First-principles data

Q: What does HSE06 give for Ga on As's site next to N on As's site in zinc-blende GaAs (space group F-43m) (charge 0, spin 1, about Cs symmetry, nucleus: As with 4 Ga at 2.45 to 2.47 Å, 4.02 Å from the atom with the most spin, mean of 2 alike, the lower in isotropic coupling's size of 2 such) (remark: the ground state is unsure; the isotropic part lacks core polarization; in a test radical the isotropic part was over 25% off the all-electron value)?
A: The Fermi contact hyperfine constant of ⁷⁵As is 21.7 MHz and the ⁷⁵As dipolar hyperfine coupling A$_{dip}$ (A∥ = A$_{iso}$ + 2A_dip) is 7.52 MHz.